Calculated properties

According to rev-vdW-DF2, marcasite iron ditelluride in Pnnm has a spin magnetic moment μS on the iron atom of 0.00 Bohr magnetons.